At the HSE level, rhombohedral InGa4P2As3 (R3m, #160) (at p = 2 GPa) (remark: without LO-TO splitting) shows a top optical phonon of 389 cm-1.